Calculated properties

1. AuPdSb4 [P21/c]: r2SCAN calculated Eg^SOC 0.00 eV